| formula | space group | system | method | one-dimensional root-mean-square displacement of barium at 298 K from r2SCAN [Å] |
|---|---|---|---|---|
| BaHg2Pb2 | I4/mmm | element: Ba | r²SCAN, harmonic | 0.151 |
| Cs₃BaSbTe | P3m1 | element: Ba | r²SCAN, harmonic | 0.172 |